[r2SCAN+rVV10] Tl6MnTaS8 (thallium manganese tantalum sulfide) (No. 215): μ_Mn = 1.90 μB
[HSE06] MgSbO2Br (P21/m): theoretical min. direct gap = 4.12 eV, theoretical Eg (with SOC) = 3.70 eV, theoretical smallest same-k valence-to-conduction gap with SOC = 4.06 eV
[r2SCAN] CaMo2Ge2C (P4/mmm): real relative permittivity (n² − k²) at 633 nm = 3.3, imaginary part of the dielectric constant at a wavelength of 633 nm = 22
[r2SCAN] Pd2Sn intermetallic (No. 194): E_form = -0.50 eV/atom
[r2SCAN+rVV10] RaHfAs2 (radium hafnium arsenide) (No. 166): electric field gradient Vzz at Ra = -28.4 ×10²¹ V/m², quadrupole asymmetry parameter for radium = 0.00, electric field gradient Vzz at Hf = -2.12 ×10²¹ V/m², quadrupole asymmetry parameter for hafnium = 0.00, unsigned quadrupole coupling constant (QCC) of Hf = 173 MHz, highest Hf NQR frequency = 37.0 MHz
[r2SCAN+rVV10] SrReCl6 (R-3): E_form = -1.64 eV/atom
[r2SCAN+rVV10] CsAgBrF (P63mc): me* (∥ ab) = 0.31 mₑ, electron effective mass along [001] = 0.67 mₑ
[r2SCAN+U shifted to the HSE06 gap] La2FeInO6 (P21/c): long-wavelength refractive index = 2.12, high-frequency dielectric constant = 4.48, refractive index at a wavelength of 589 nm = 2.17, optical birefringence (λ → ∞) = 0.030, birefringence at a wavelength of 589 nm = 0.034, Abbe value = 26